First-principles data

Compound & Space group & Case & Theory & Remark & Result \\
\hline
F$_{12}$PbSn$_3$ & P4/mmm, No. 123 & - & r²SCAN & - & atomic volume 21.5 A^3/atom \\
AlB$_2$P$_3$ & Pmm2, No. 25 & Ga$_{Al}$, on 1 of 8 sublattice sites & PBEsol & doubtful: the cell isn't fully relaxed & substitution energy E$_{sub}$ 0.10 eV \\